1. GeH2Br2 [C2/m]: MS0 calculated minimum direct band gap 3.037 eV
2. Ir3Cu [I4/mmm, #139]: PBEsol average volume per atom 13 A^3/atom
3. MgCdZnSe3 [P6_3mc, #186], under 6 GPa: PBEsol average volume per atom 23 A^3/atom
4. AgAlO2 [P6_3/mmc, #194], applied [0001]–[11-20] shear of +6.75%: r2SCAN conduction-band effective mass 0.51 mₑ